Calculated properties

According to ωB97M-V//r2SCAN+rVV10, ZnEt2 adsorbed on chlorinated monoclinic HfO2(-111), with 2.3 terminal Cl and 6.9 bridging Cl per nm² (molecular adsorption, coverage 0.76 nm⁻²) (remark: not checked against measurements) has an adsorption energy (negative if bound) of -0.62 eV.

According to r2SCAN+rVV10, HfCp(NMe2)3 adsorbed on hydroxylated bixbyite Y2O3(111), with 3.1 bridging OH per nm² (molecular adsorption, coverage 0.52 nm⁻²) (remark: not checked against measurements; a bond of the surface opens) has an adsorption energy (negative if bound) of -1.48 eV.

According to rev-vdW-DF2//r2SCAN+rVV10, BuNH2 adsorbed on Si(100)-(2×1), with one Cl on each dimer atom (molecular adsorption, coverage 0.85 nm⁻²) (remark: not checked against measurements) has an adsorption energy (negative if bound) of -0.53 eV.

According to HSE06-D3//r2SCAN+rVV10, Si(OEt)4 adsorbed on α-cristobalite SiO2(101) with 2.4 OSiMe3 and 2.4 OH per nm² (molecular adsorption, coverage 0.61 nm⁻²) (remark: not checked against measurements; one of several forms of this termination) has an adsorption energy (negative if bound) of -0.88 eV.

At the rev-vdW-DF2 level, BHCl2/Mo(321) (remark: this method missed its lab check; some starts fell apart, so it may be short-lived) shows an adsorption energy (negative if bound) of -2.51 eV and a formation energy (against HCl(g), BH3(g) and H2(g)) of -4.29 eV.

At the rev-vdW-DF2 level, dicobalt hexacarbonyl tert-butylacetylene adsorbed on bare Co(0001) (coverage 0.68 per nm², intact) (remark: the same calculation in r2SCAN+rVV10 missed its lab check) shows an adsorption energy (negative if bound) of -4.49 eV.

According to RPBE//rev-vdW-DF2, Al(N(CH3)2)2Br adsorbed on the Al-terminated Al3Ta(110) surface (remark: the same calculation in rev-vdW-DF2 missed its lab check) has an adsorption energy (negative if bound) of -1.56 eV and a formation energy (against Al(s), HBr(g), CH4(g), NH3(g) and H2(g)) of 1.64 eV.

According to ωB97M-V//r2SCAN+rVV10, HfCl4 adsorbed on hydroxylated monoclinic ZrO2(-111), with 4.5 bridging OH per nm² (coverage 0.75 per nm², intact) (remark: not checked against measurements; a bond of the surface opens) has an adsorption energy (negative if bound) of -3.70 eV.

At the HSE06-D3//r2SCAN+rVV10 level, GaMe3 adsorbed on bare rutile TiO2(110) (coverage 0.87 per nm², intact) (remark: not checked against measurements; depends on the slab's thickness; at best metastable, as a reacted form is lower in r2SCAN+rVV10) shows an adsorption energy (negative if bound) of -1.00 eV.

At the ωB97M-V//r2SCAN+rVV10 level, GeCl2/hydroxylated α-Al2O3(0001), bridging OH density 15.3 nm⁻² (molecular adsorption, coverage 0.73 nm⁻²) (remark: not checked against measurements) shows an adsorption energy (negative if bound) of -1.51 eV.

At the r2SCAN+rVV10//rev-vdW-DF2 level, CH3 adsorbed on Ir(111) already carrying 13.6 F adatoms per square nanometre (surface cell area 1.03 nm²) (remark: the same calculation in rev-vdW-DF2 missed its lab check on clean surfaces) shows an adsorption energy (negative if bound) of -2.49 eV and a change in adsorption energy from the clean surface (positive if weaker) of -0.33 eV.

At the HSE06-D3//r2SCAN+rVV10 level, WF6 on fluorinated cubic bixbyite In2O3(111) with F_br at 3.4 nm⁻² (molecular adsorption, coverage 0.56 nm⁻²) (remark: not checked against measurements; at best metastable, as a reacted form is lower in r2SCAN+rVV10; a bond of the surface opens) shows an adsorption energy (negative if bound) of -1.50 eV.

According to ωB97M-V//r2SCAN+rVV10, adsorbed NO on clean AlN(10-10) (molecular adsorption, coverage 1.08 nm⁻²) (remark: not checked against measurements) has an adsorption energy (negative if bound) of -1.36 eV.

According to rev-vdW-DF2, SO2 on an initially clean (111) surface of CoSi2, topmost layers Si-Co-Si (molecular adsorption, coverage 0.91 nm⁻²) (remark: not checked against measurements) has an adsorption energy (negative if bound) of -2.22 eV.

According to RPA@PBEsol//r2SCAN+rVV10, H2O adsorbed on β-Si3N4(0001) with 6.0 Cl and 6.0 NH per nm² (coverage 0.67 per nm², intact) (remark: not checked against measurements; at best metastable, as a reacted form is lower in r2SCAN+rVV10) has an adsorption energy (negative if bound) of -0.11 eV.

At the rev-vdW-DF2//r2SCAN+rVV10 level, hexafluoroacetylacetone (enol) adsorbed on Si0.5Ge0.5(100)-(2×1), with one Cl on each dimer atom (molecular adsorption, coverage 0.82 nm⁻²) (remark: not checked against measurements; one random arrangement of the alloy) shows an adsorption energy (negative if bound) of -0.35 eV.

According to RPA+rSE@PBEsol//r2SCAN+rVV10, fluorinated wz-ZnO(10-10) (11.9 F/nm²) with adsorbed SiH4 (molecular adsorption, coverage 0.75 nm⁻²) (remark: not checked against measurements; probably bound too strongly, as single excitations are large; the surface is metastable, as it has a lower form) has an adsorption energy (negative if bound) of -0.31 eV.

At the rev-vdW-DF2 level, SiF3CH3/W(110) (remark: this method missed its lab check) shows an adsorption energy (negative if bound) of -0.30 eV and a formation energy (against CH4(g), SiH4(g), HF(g) and H2(g)) of -4.17 eV.

At the rev-vdW-DF2 level, GaEt3 adsorbed on Ru(0001), with a quarter layer of O in hcp hollows (2×2) (molecular adsorption, coverage 0.99 nm⁻²) (remark: not checked against measurements; at best metastable, as a reacted form is lower in r2SCAN+rVV10) shows an adsorption energy (negative if bound) of -1.64 eV.

At the RPBE-D3//r2SCAN+rVV10 level, HCOOH adsorbed on germanium (100)-(2×1) terminated with one H per dimer atom (molecular adsorption, coverage 0.78 nm⁻²) (remark: not checked against measurements) shows an adsorption energy (negative if bound) of -0.26 eV.

According to ωB97M-V//r2SCAN+rVV10, SiMe3Cl adsorbed on 4H-SiC(0001), with one OH on each top Si atom (molecular adsorption, coverage 1.02 nm⁻²) (remark: not checked against measurements; an idealized termination) has an adsorption energy (negative if bound) of -0.44 eV.

According to RPBE-D3//r2SCAN+rVV10, AlEt3 adsorbed on bare InP(110) (molecular adsorption, coverage 0.68 nm⁻²) (remark: the same calculation in r2SCAN+rVV10 missed its lab check; counts from the monomer, though the vapour can be largely dimers) has an adsorption energy (negative if bound) of -1.42 eV.

According to r2SCAN+rVV10, adsorbed TiCl4 on clean NiAl(110) (molecular adsorption, coverage 1.08 nm⁻²) (remark: this method missed its lab check) has an adsorption energy (negative if bound) of -1.76 eV.

At the rev-vdW-DF2 level, (CH3)2AlCl adsorbed on unterminated Al(111) (molecular adsorption, coverage 0.91 nm⁻²) (remark: the same calculation in r2SCAN+rVV10 missed its lab check; counts from the monomer, though the vapour can be largely dimers) shows an adsorption energy (negative if bound) of -0.92 eV.

At the rev-vdW-DF2 level, a CO2 surface species on NiSi(010) with Ni and Si in the outermost layer (axis lengths b < a < c) (remark: this method missed its lab check) shows an adsorption energy (negative if bound) of -1.03 eV and a formation energy (against H2O(g), CH4(g) and H2(g)) of 0.96 eV.